Computed values

Formula & System & Functional & Remark & Result \\
\hline
amorphous In-Ga-Zn-O (In:Ga:Zn = 5:1:6) & Zn atom (bonded to 4 O; 3.59 Å from the defect) at interstitial H (charge -1; as H on metal; nearest metals Zn at 1.7 Å, Zn at 1.8 Å, Zn at 2.7 Å, Zn at 3.1 Å and Zn at 3.2 Å) & DFT (r2SCAN) & such values missed their lab check; a learned potential made the glass; usually not the lowest form at this charge & C_Q(⁶⁷Zn) 18.6 MHz; asymmetry parameter η of the electric field gradient tensor 0.30 \\
Nb(CH3)2 adsorbed on Si-terminated NbSi2(10-12) & - & RPBE//rev-vdW-DF2 & the same calculation in rev-vdW-DF2 missed its lab check; a bond is so stretched that an adsorbate may be little more than its pieces & formation energy, ΔE_form, using solid Nb, CH4 gas and H2 gas as references 1.30 eV \\